Computed values

r²SCAN+rVV10//rev-vdW-DF2 gives CH₃C(O)CHC(CH₂)O ligand transfer from adsorbed Pt(CH₃C(O)CHC(CH₂)O)(acac) to the Pt(111) surface leaving adsorbed Pt(acac) (acac: acetylacetonate) (remark: the same calculation in rev-vdW-DF2 missed its lab check; DFT didn't follow the whole path; the saddle is mainly another motion than the bond's breaking) an intrinsic activation energy of the surface step, from the adsorbed reactant of 1.15 eV.

r²SCAN+rVV10 gives an O vacancy near the interface of amorphous Al₂O₃ on monolayer MoS₂ (6.2 Å into the amorphous Al2O3 from interface 1, total charge 0, reaction: the O vacancy + H2 → 2 H on its cations) (remark: one path at one site in one model; may include a change elsewhere in the stack; the H2 is bound to the site; the climb out of an intermediate well exceeds this barrier; more than one step, with one saddle converged; not checked against measurements) an E_TS − E_IS of 0.09 eV.

r2SCAN gives an O atom (bonded to 3 In and 1 Ga; 3.11 Å from the defect) at an O vacancy (charge +2; the missing O was bonded to 2 In and 1 Ga; nearest metals Ga at 2.0 Å, In at 2.2 Å, In at 2.5 Å, Ga at 3.3 Å and Zn at 3.6 Å) in amorphous In-Ga-Zn oxide (In:Ga:Zn = 2:1:2) (remark: not checked against measurements; a learned potential made the glass; includes a lasting rearrangement of the glass; without the cell's charged background, about 0.2 eV higher per unit of positive charge; with the core hole its sign may differ) an O 1s binding energy shift in the initial-state approximation, relative to the O mean in the pristine film of 0.01 eV and an initial-state oxygen 1s core-electron binding energy minus that of the same atom without the defect of 0.14 eV.

HSE06 gives Re replacing Al (Re_Al) in corundum (Al₂O₃) (lowest-energy configuration for each charge state) (remark: the supercell may bias an open shell's anisotropy; not checked against measurements) a (+1/0) charge transition level above the VBM at -1.5% hydrostatic volume change of 4.762 eV, a (+1/0) charge transition level above the VBM at +1.5% hydrostatic volume change of 4.739 eV, a Fermi level above E_V at which the stable charge state changes between +1 and 0, with -2% biaxial strain in the (001) plane of 4.697 eV, a Fermi level above E_V at which the stable charge state changes between +1 and 0, with +2% biaxial strain in the (001) plane of 4.562 eV, an ε(+1/0) − E_VBM for the lowest-energy orientation under [100] uniaxial stress at -1% strain of 4.732 eV and an ε(+1/0) − E_VBM for the lowest-energy orientation under [100] uniaxial stress at +1% strain of 4.710 eV.

r2SCAN gives Naᵢ migration in Ta₄N₅ [I4/m, No. 87] (remark: not checked against measurements; a lower path may be missing) an energy barrier for migration parallel to [001] of 5.35 eV, an upper bound on the migration barrier for three-dimensional diffusion of 5.63 eV and a solution energy at the highest saddle point, relative to bulk Na of 5.79 eV.

PBEsol gives an ordered substitutional alloy with Si occupying 1/8 of the Ti sites in TiN [Fm3̄m, No. 225] (neutral Ti7SiN8 cell of symmetry Fm-3m, in tension along [100], other stresses relaxed) a σ_true at 1% tensile strain of 5.41 GPa, a σ_true at 2.5% tensile strain of 12.5 GPa, a σ_true at 5% tensile strain of 21.8 GPa, a σ_true at 7.5% tensile strain of 28.5 GPa, a σ_true at 10% tensile strain of 32.6 GPa and a σ_true at 11.2% tensile strain of 33.4 GPa.

HSE06 on r²SCAN geometries predicts that a Zn atom (bonded to 4 O; 2.75 Å from the defect) at an O vacancy (charge +2; the missing O was bonded to 1 In and 3 Zn; nearest metals Zn at 2.3 Å, In at 2.4 Å, Zn at 2.8 Å, Zn at 2.9 Å and Zn at 3.0 Å) in amorphous In-Zn mixed oxide with a molar In-to-Zn ratio of 1:2 (remark: such values missed their lab check; a learned potential made the glass) has a C_Q(⁶⁷Zn) of 43.4 MHz.

DD-r²SCAN predicts that Fe replacing Ti (Fe_Ti) in anatase TiO₂ [I4₁/amd, No. 141] (total magnetic moment 4 μB for q = 0 and 5 μB for q = -1) has a generalised configuration coordinate offset ΔQ between the 0 and -1 charge states of 2.09 amu^½ Å and a largest atomic displacement between the 0 and -1 charge states of 0.21 Å.

HSE06 ΔSCF on r²SCAN+rVV10 geometries gives a Mo atom (bonded to 6 C) of intact adsorbed Mo(CO)6 on clean MgO(100) surface (coverage = 0.71/nm2) (remark: its lab check passed, but had no case like this; its calibration, in a metal, may not carry over; a bond of the surface opens; less sure for a transition metal in a compound) a BE(Mo 3d5/2) relative to E_vac of the surface prior to adsorption (single-line experimental calibration) of 232.74 eV.

DD-PBE0 on HSE06 geometries predicts that an Y–C defect pair (Y_Hf–C_O) in monoclinic HfO₂ (charge 0, spin 1/2, on the O site with 3 Hf at a mean 2.08 Å, about C1 symmetry, nucleus: Y with 6 O at 2.16 to 2.35 Å and 1 C at 2.83 Å, part of the defect, 2.83 Å from the atom with the most spin) has a spin-up minus spin-down electron count in the atom's Voronoi cell of 0.002 electrons.

r2SCAN gives an O atom (bonded to 1 In and 2 Ga; 3.16 Å from the defect) (the higher in coupling of 2 such) at interstitial H (charge +1; as a hydroxyl; nearest metals Ga at 2.5 Å, In at 2.9 Å, In at 2.9 Å, Ga at 3.0 Å and Ga at 3.2 Å) in amorphous In-Ga mixed oxide with a molar In-to-Ga ratio of 1:2 (remark: such values missed their lab check; a learned potential made the glass; the structure isn't a minimum in HSE06) a ¹⁷O quadrupolar coupling constant C_Q of 5.13 MHz and an electric field gradient asymmetry parameter of 0.35.

LAK on r²SCAN geometries predicts that a Ga atom (bonded to 4 O; 3.58 Å from the defect) at an O vacancy holding one H (charge -1; as H on metal; the missing O was bonded to 1 In, 1 Ga and 1 Zn; nearest metals Ga at 1.5 Å, In at 1.9 Å, Zn at 2.4 Å, Ga at 3.4 Å and Ga at 3.6 Å) in amorphous multicomponent oxide with In, Ga and Zn cations in a mole ratio of 2:1:1 (remark: such values missed their lab check; a learned potential made the glass; it may ionize in a larger cell; metals trap two of the electrons, and in HSE06 such forms are almost never as stable as charge +1; the sign means little, as η is near 1) has a ⁷¹Ga quadrupole coupling C_Q (eQV_zz/h) of -8.9 MHz.

r2SCAN predicts that an H atom (neighbours Zn at 1.58 Å (which has 3 O), Zn at 1.81 Å (4 O), Zn at 2.16 Å (4 O); nearest O at 2.40 and 2.67 Å) at interstitial H (charge -1; as H on metal; nearest metals Zn at 1.6 Å, Zn at 1.8 Å, Zn at 2.2 Å, Zn at 3.3 Å and Zn at 3.3 Å) in amorphous In-Zn mixed oxide with a molar In-to-Zn ratio of 1:5 (remark: such values missed their lab check, which had only other elements; a learned potential made the glass; usually not the lowest form at this charge; includes a lasting rearrangement of the glass) has a C_Q (e²qQ/h) of ²H of 0.058 MHz and an electric field gradient asymmetry parameter of 0.57.

r²SCAN with a full core hole predicts that an O atom (neighbours Ga at 1.83 Å (which has 4 O), Zn at 1.95 Å (4 O), In at 2.08 Å (6 O); 1.52 Å from the defect) at an O vacancy (charge +2; the missing O was bonded to 2 In and 1 Ga; nearest metals Ga at 2.2 Å, In at 2.3 Å, In at 2.4 Å, Zn at 3.0 Å and In at 3.0 Å) in amorphous multicomponent oxide with In, Ga and Zn cations in a mole ratio of 4:1:1 (broadening = 1 eV, energy calibrated to expt. ZnO peak) (remark: not checked against measurements; a learned potential made the glass; includes a lasting rearrangement of the glass) has an oxygen K-edge photoabsorption cross section at peak 1 of 4 of 1.09 Mb, an oxygen K-edge photoabsorption cross section at peak 2 of 4 of 1.01 Mb, a maximum cross-section of the 3rd of 4 peaks in the O K-edge absorption spectrum of 0.46 Mb and an O K-edge absorption cross section at the 4th of 4 peaks of 0.49 Mb.

r²SCAN on r²SCAN+rVV10 geometries gives the reaction Hf-N + H2 → Hf-H + H-N of one molecule with one Hf-N bond in amorphous Hf2Si2O5N2 (at one 2.22 Å bond picked as typical, with the attacked Hf bonded to 3 O and 4 N, and the leaving N to 4 Hf at angles of 94°, 112° and 113° to the bond) (remark: barely checked against measurements; a learned potential made the glass; other bonds change too; probably about 0.2 eV too low, to judge by coupled cluster on molecules; the search is unsure in glasses with a metal; the attacked bond doesn't fully break) an activation energy relative to the molecule's lowest-energy state next to the bond of 1.94 eV.

HSE06-D3(BJ)//r²SCAN+rVV10 gives the ligand transfer F* + SiI(CH3)3 → I* + SiF(CH3)3, which hands I to the added Al atom (originally bonded to 5 F) on (011̄2) face of α-AlF₃ after addition of one AlF₃ formula unit (simulation cell with a 1.92 nm² cross-section parallel to the surface) (remark: r2SCAN+rVV10 missed its lab check on barriers; a higher saddle may lie on the way; a lower path may exist; the barrier may be largely the molecule's release from another site; the product has a lower form) an overall barrier including desorption (largest rise from any state to a later one) of 1.86 eV.

r2SCAN predicts that a regular Ge-Ge bond near the interface of GeO₂ on Ge(001) after nitridation of the GeO₂, with 2 F atoms added (z = 1.1 Å into Ge, with z = 0 at interface 2) (remark: one site in one model; not checked against measurements) has a total detachment energy of 2 F to free atoms at unchanged charge state 0 of 7.44 eV, an E_bind (positive = bound) referenced to 2 F atoms in vacuum, E_F = E_V of Ge of 7.44 eV, an energy gained on binding 2 isolated fluorine atoms, Fermi level at mid-gap of Ge of 7.44 eV and an E_b(2 F), free-atom reference, positive if bound, E_F at E_C(Ge) of 7.44 eV.

DD-PBE0 on r²SCAN geometries predicts that an extra Fe atom in organosilicate glass (SiCOH) with CH2 as a quarter of its bridges (mean over cells' lowest sites) (remark: not checked against measurements; the glass is a bond-switching model) has an E(2+/+) - E_VBM of 3.87 eV, an E(+/0) - E_VBM of 4.26 eV and an E(0/-) - E_VBM of 6.82 eV.

HSE06 predicts that a Mg–Mg defect pair (Mg_Si–Mg_Si) in α-quartz SiO₂ [P3₂21, No. 154] (lowest-energy configuration for each charge state) (remark: the supercell may bias an open shell's anisotropy; depends on the cell's size; not checked against measurements) has a sensitivity of the defect formation energy to biaxial tensile strain in the (001) plane, charge state -1, electron chemical potential at the VBM of -167 meV/%, a strain derivative of the defect formation energy for uniaxial stress along [100] (tensile strain positive), charge state -1, E_F at the VBM, minimum over defect orientations of -92 meV/% and a strain coefficient of the formation energy (tension positive) for uniaxial loading along [100] with free lateral relaxation, most positive over orientations, charge -1, Fermi level at E_V of -67 meV/%.

r²SCAN-D4/SMD//B3LYP-D4 with no outer waters and a literature proton hydration energy predicts that aqueous dissociation ([Ti(C₆H₇O₇)(OH)(H₂O)₃]^2+ = [Ti(C₆H₆O₇)(OH)(H₂O)₂]^+ + H₂O + H^+) (ligand, in any protonation state: citrate) (remark: the same calculation in ωB97M-V/SMD missed its lab check; the method's mean absolute error on like measurements is 4.0 log units) has a pK_a at 25 °C of -9.7.

HSE06 on r²SCAN geometries predicts that Tl-substituted Si₃Ge (P-4m2, 4.17% of the Si sublattice, dopant concentration 1.5×10²¹ cm⁻³) (ordered alloy, charge-neutral dopants repeated periodically, Si_2Ge_2-coordinated site, cell at the pristine-host r2SCAN lattice, site symmetry mm2 (C2v), spin-orbit omitted) (remark: this method missed its lab check; another form is close in energy, and other methods may prefer it) has a c-axis optical mass m*_opt (undoped host, rigid bands, same hole concentration) of 0.374 m_e and an optical mass for E ⊥ c in the rigid-band model of the undoped crystal at matched hole density of 0.375 m_e.

DD-RSH-CAM gives Sn replacing Se (Sn_Se) in MgZnSe₂ [P4̄m2, No. 115] (chemically ordered alloy) a ZPL energy for electron capture by the +1 charge state of 1.97 eV, a structural relaxation energy after a defect of charge +1 captures an electron of 0.66 eV, an average phonon energy for electron capture in charge state +1 of 22 meV, a S (Huang–Rhys, lower bound) for e⁻ capture at q = +1 of 29.8, a classical nonradiative multiphonon (NMP) barrier for electron capture in charge state +1 of 0.66 eV and a PL band maximum ħω_max for radiative capture of a CBM electron in charge state +1 of 1.31 eV.

DD-r²SCAN + one-dimensional multiphonon theory with HSE06 coupling gives an O–Ga defect pair (Oᵢ–Ga_Zn) in InGaZnO₄ [P2/m, No. 10] (ordered cations, spin moment of 1 μB in the 0 charge state and 0 μB in the -1 charge state) (remark: one charge is never the lowest (negative U); other routes probably dominate; such values missed their lab check badly, and real capture can be far faster) a direct multiphonon hole capture cross-section at 300 K, charge state -1 of 1.2e-18 cm².

r2SCAN gives a N–Ag defect pair (N_O–Ag_Zn) in wurtzite ZnO (charge +2, C1 but nearly Cs symmetry, atom: the defect's N, with 1 O, 1 Zn and 1 Ag as neighbours) a single-atom spring constant k_max along the stiffest direction with all other atoms clamped of 50.8 eV/Å², an on-site IFC (intermediate axis, other atoms fixed) of 11.9 eV/Å² and a minimum principal value of the onsite force-constant tensor Φ_ii (all other atoms clamped) of 1.79 eV/Å².